DFT results

Formula; Symmetry; Case; Method; Remark; Theoretical band-gap energy [eV]
Ni1 Rh1 Sc1 Zn1; F-43m; -; LAK; -; 0.00
Cl1 Lu1 Se1; F-43m; -; AM05; -; 2.00
Ag1 I3; R-3m; -; vdW-DF-cx; doubtful: it relaxed to a cell whose proportions differ from the given one's by over 8%; 0.00
Cd4Se3Te; R3m; -; r2SCAN meta-GGA; -; 0.51
Ba4 O1 Te3; Pm-3m; -; OFR2; -; 1.04
MgZn5S2Se4; Cm; -1.5% uniaxial strain along [001], other dimensions held; HSE06 hybrid DFT; -; 2.82
Ag1 Au1 Ca2 Te6 Y2; Amm2; under biaxial strain of -2% in the (001) plane; HSE06 hybrid DFT; -; 1.18
F1 Li6 O5 P1; F-43m; -; BLYP; -; 5.61